Calculated properties

1. a-GeSe, one Ar atom, energetically preferred site in one glass model, centered 2.19 Å from the nearest atom of the unperturbed network, closest approach Ar–Se at 3.14 Å: r²SCAN on r²SCAN+rVV10 geometries (remark: not checked against measurements; a learned potential made the glass; bonds of the glass change) solution energy E_sol (gas-phase reference, negative = bound) 0.68 eV
2. Ta (Im-3m), Fe interstitial: RPBE on r²SCAN geometries (remark: not checked against measurements) Fe defect formation energy (reference: elemental bulk Fe) 2.67 eV
3. molybdenum silicide (Mo3Si) (Pm-3n), Ni interstitial: optB86b-vdW on r²SCAN geometries (remark: not checked against measurements) Ni defect formation energy (reference: elemental bulk Ni) 4.47 eV
4. titanium silicide (TiSi2) (Cmcm), Si-site Ge, lowest of the nonequivalent sites, elemental-reference or zero-vacancy-energy bounds for the rich limits, equilibrium with other compounds disregarded: PBEsol on r²SCAN geometries (remark: not checked against measurements) heat of solution of bulk germanium at the Ti-rich limit -0.68 eV, heat of solution of bulk germanium at the Si-rich limit 0.33 eV